At the GGA-PBEsol level, the (11-20) surface plane of SrCaZn$_2$Sn$_2$ (P3m1) (9.3 Å slab) shows a surface energy of 0.90 J/m2.

At the r²SCAN level, the (10-10) surface plane of CoIn$_8$ (P-62m) (6.7 Å slab) shows a surface energy of 0.50 J/m2.

At the GAM level, the (110) surface of Fe3Co2Ni3 (P4mm) (6.9 Å film) (remark: doubtful: it includes the strain energy of another functional's geometry) shows a surface energy of 2.29 J/m2.

At the r²SCAN level, the (110) surface plane of FeCo$_4$Al$_3$ (P4/mmm) (8.0 Å slab) (remark: doubtful) shows a surface energy of 2.40 J/m2.

At the HSE level, the (11-20) surface plane of Pb$_3$Se$_2$Te (P-3m1) (8.8 Å slab) shows a surface energy of 0.24 J/m2.

According to GGA-PBEsol, the (101) surface of BaCaPb (P4/nmm) (17.8 Å film) has a surface energy of 0.80 J/m2.

At the PET-MAD-S 1.6 (machine-learned potential) level, the (100) surface plane of Cd$_4$SnSe$_5$ (I4/mmm) (8.0 Å slab) shows a surface energy of 0.33 J/m2.

At the r²SCAN+D3(BJ)-ATM level, the (100) surface of BaIr2Sn2 (P4/nmm) (9.1 Å film) shows a surface energy of 1.06 J/m2.

According to r²SCAN, the (10-10) surface plane of TiSiO$_4$ (titanium orthosilicate) (P6$_3$mc) (4.8 Å slab) has a surface energy of 1.34 J/m2.

According to r²SCAN, the (11-20) surface plane of KCuSe (P6$_3$/mmc) (6.2 Å slab) has a surface energy of 0.38 J/m2.

According to r²SCAN, the (100) surface plane of TaNb$_8$ (I4/mmm) (14.7 Å slab) has a surface energy of 2.43 J/m2.

At the r²SCAN+D3(BJ) level, the (110) surface plane of BaSrMgIn (F-43m) (11.7 Å slab) shows a surface energy of 0.52 J/m2.

At the r²SCAN level, the (100) surface plane of RuN$_2$ (ruthenium dinitride) (Pnnm) (6.1 Å slab) (remark: doubtful: it includes the strain energy of another functional's geometry) shows a surface energy of 2.75 J/m2.

According to BEEF-vdW, the (10-10) surface plane of HfCu$_2$Al (P6$_3$/mmc) (7.2 Å slab) (remark: doubtful: it includes the strain energy of another functional's geometry) has a surface energy of 2.19 J/m2.

According to SevenNet-l3i5 (machine-learned potential), the (100) surface plane of K$_3$H$_2$F (Immm) (9.7 Å slab) has a surface energy of 0.40 J/m2.

According to BEEF-vdW, the (11-20) surface plane of CsLiZrF$_6$ (P312) (5.5 Å slab) (remark: doubtful: it includes the strain energy of another functional's geometry) has a surface energy of 0.23 J/m2.

According to HSE03, the (11-20) surface of Zr4GeC2As (P-6m2) (8.4 Å film) (remark: doubtful: it includes the strain energy of another functional's geometry) has a surface energy of 2.00 J/m2.

At the GGA-PBEsol level, the (100) surface plane of Mg$_2$Pd$_3$Zn$_4$ (C2/m) (8.3 Å slab) shows a surface energy of 1.44 J/m2.

At the SevenNet-0 (machine-learned potential) level, the (110) surface of ZrV2Ru3 (P4/mmm) (8.4 Å film) shows a surface energy of 1.57 J/m2.

According to SevenNet-l3i5 (machine-learned potential), the (100) surface plane of Mg$_2$Rh$_2$Al (P4/mbm) (6.3 Å slab) has a surface energy of 1.68 J/m2.

According to r²SCAN+rVV10, the (100) surface of MoNiSi (Pnma) (8.9 Å film) (remark: doubtful: it includes the strain energy of another functional's geometry) has a surface energy of 3.33 J/m2.

At the HSE level, the (001) surface plane of Al$_{12}$Si (Im-3) (3.8 Å slab) (remark: doubtful: it includes the strain energy of another functional's geometry) shows a surface energy of 0.94 J/m2.

According to r²SCAN+rVV10, the (11-20) surface plane of CaPtAs (P-6m2) (10.5 Å slab) (remark: doubtful: it includes the strain energy of another functional's geometry) has a surface energy of 1.24 J/m2.

According to GGA-PBEsol, the (100) surface plane of ordered InP$_{0.5}$Sb$_{0.5}$ (C2) (10.9 Å slab) has a surface energy of 0.55 J/m2.